DFT results

Co₇NiCu₄ (P3m1, no. 156), Pd replacing Co (Pd_Co) (site 4 of 7), 14.3% Pd by DFT-HSE06 (remark: doubtful: the cell isn't fully relaxed) => D(E) averaged from about 0.4 eV below to about 0.4 eV above E_F 0.369 states/eV per atom, spin polarization near the Fermi level -37.28 %, total spin moment m_s of the cell 13.31 μB, largest local magnetic moment (spin contribution) 2.200 μB
CaAu₃Zn₃ (P6₃/m, no. 176) by PET-OMat-S (machine-learned potential) => elastic stiffness constant C44 25.95 GPa, Poisson's ratio from the Hill-averaged bulk and shear moduli 0.394, polycrystalline P-wave velocity 2.865 km/s, polycrystalline shear wave velocity 1.200 km/s, Debye temperature from elastic wave velocities 151.8 K
AlB₂As₃ (I-4m2, no. 119) by rSCAN (remark: doubtful: it includes the strain energy of another functional's geometry) => formation energy from the elements -0.09 eV atom⁻¹
RaAg₂SnSe₄ (I222, no. 23), neutral antisite Se on the Sn sublattice (Se_Sn), 32-atom cell by DFT-HSE06 => calculated largest gap near E_F 1.163 eV, calculated energy of the lowest unoccupied state relative to the highest occupied state 1.163 eV
FePtCu (Imm2), (110) surface, 8.6 Å film by DFT-PBEsol => magnetization M 1.08 μ_B/atom
Ca₂Pd₂Ag (Immm, no. 71), (100) surface, 4.5 Å film by HSE12s+SOC (remark: doubtful) => D(E) averaged from about 0.2 eV below to about 0.2 eV above E_F 0.412 states/eV per atom
Cs₂Hg₃Ge₂S₈ (P-1, no. 2), (001) surface, 8.5 Å film by DFT-r2SCAN => ionization potential (IP) 5.97 eV
HgS (P42/mnm), neutral Hg vacancy, 32-atom cell by DFT-r2SCAN => average displacement of first-nearest-neighbor atoms away from the defect site -0.135 Å, maximum change in position of a host atom 0.205 Å
BiSb₅Te₉ (P3m1, no. 156), neutral vacancy on the Te sublattice (V_Te) (site 1 of 9), 45-atom cell, from the pure elements by r2SCAN+D3(BJ) => formation energy 1.66 eV
HfSnS₃Se (P3m1, no. 156), Sb replacing S (Sb_S) (site 4 of 6), 1 in 18 by r2SCAN+D3(BJ) (remark: doubtful: the moment doesn't fit the electron count, so bands are partly filled on this k-mesh) => total spin moment m_s of the cell 0.750 μB, largest local magnetic moment (spin contribution) 0.215 μB
MnCu₂Ga (Fm-3m, no. 225), (110) surface, 8.3 Å film by DFT-PBEsol => electron work function 4.58 eV
NiPS (P2₁/c, no. 14) by DFT-PBEsol => formation energy from the elements -0.47 eV atom⁻¹
TaMo₃SeS₅Te₂ (Cm, no. 8) by rev-vdW-DF2 (remark: doubtful: it includes the strain energy of another functional's geometry) => formation energy from the elements -0.81 eV atom⁻¹
La4Y2O9 (P1) by DFT-HSE06 => unit cell dimension a 3.857 Å, lattice constant b 6.044 Å, cell parameter along the c axis 10.10 Å
CdSiP2 (I-42d) by DFT-PBEsol => volume per atom 20.9 Å3/atom
In₃Ga₃N₄As₂ (P3m1, no. 156) by DFT-PBEsol => D(E) averaged from about 0.4 eV below to about 0.4 eV above E_F 0.171 states/eV per atom